Crystal & Space group & Case & Method & Result \\
\hline
BaPdSnSi2 & #107 & shear strain of +3% between the [001] and [110] directions & OFR2 & density of states within about 0.2 eV of the Fermi level 0.358 states/eV per atom; energy relative to the unstrained cell 2.998 meV/atom; shear stress 1.388 GPa \\
VNbC2 & #141 & - & BEEF-vdW & density of states within about 0.2 eV of the Fermi level 0.541 states/eV per atom \\
BaSr2Zn & #123 & - & HSE & density of states within about 0.2 eV of the Fermi level 0.850 states/eV per atom; mean Fermi velocity 3.591 10⁵ m/s; shear modulus (Hill average) 9.09 GPa; Young's modulus (Hill average) 22.29 GPa; elastic constant C11 30.89 GPa; elastic constant C12 0.89 GPa \\
V4InSnC2 & #187 & - & r²SCAN+SOC & density of states within about 0.2 eV of the Fermi level 0.726 states/eV per atom \\
In4AlAsSb4 & #160 & - & rMS-RPBEl & density of states within about 0.2 eV of the Fermi level 0.035 states/eV per atom \\
LaYSbTe & #160 & - & r²SCAN & density of states within about 0.2 eV of the Fermi level 0.421 states/eV per atom; mean Fermi velocity 6.276 10⁵ m/s; Drude plasma energy (mean over directions) 4.040 eV; Drude plasma energy (in the basal plane) 4.009 eV; Drude plasma energy (along c) 4.102 eV; resistivity times mean free path, ρλ (mean over directions) 21.17 10⁻¹⁶ Ω m² \\
Ga4AlN4As & #119 & under an applied pressure of 20 GPa & r²SCAN-L & density of states within about 0.2 eV of the Fermi level 0.066 states/eV per atom \\
InSn & P-6m2 & - & PBEsol+D3(BJ) & density of states within about 0.2 eV of the Fermi level 0.511 states/eV per atom; mean Fermi velocity 12.81 10⁵ m/s \\
Pt2AgZn & P4/mmm & - & HSE & density of states within about 0.2 eV of the Fermi level 0.263 states/eV per atom; shear modulus (Hill average) 55.24 GPa; Young's modulus (Hill average) 149.6 GPa; elastic constant C11 272.0 GPa; elastic constant C12 93.36 GPa; elastic constant C13 152.7 GPa \\
CdRh2In & Fm-3m & - & r²SCAN & density of states within about 0.2 eV of the Fermi level 0.348 states/eV per atom; mean Fermi velocity 6.254 10⁵ m/s \\
Ti2NbAl5 & #25 & - & HSE & density of states within about 0.2 eV of the Fermi level 0.303 states/eV per atom; shear modulus (Hill average) 88.45 GPa; Young's modulus (Hill average) 215.2 GPa; Poisson's ratio (Hill average) 0.217; longitudinal speed of sound in a polycrystal 7.606 km/s; transverse speed of sound in a polycrystal 4.574 km/s \\
YZrInGa & #99 & - & optB88-vdW & density of states within about 0.2 eV of the Fermi level 0.926 states/eV per atom \\